Ba2PtZrO6 (Fm-3m), O vacancy by r²SCAN with HSE06 band edges (remark: further charges may be stable) → transition level above valence band (+2/+1) 0.45 eV, transition level below conduction band (+2/+1) 2.86 eV, transition level above valence band (+1/0) 1.14 eV, transition level below conduction band (+1/0) 2.17 eV
K2AgAs3Se6 (P2_1/c), As-on-Ag antisite defect (As(Ag)) by HSE (remark: further charges may be stable) → transition level above valence band (+2/0) 0.75 eV, transition level below conduction band (+2/0) 1.39 eV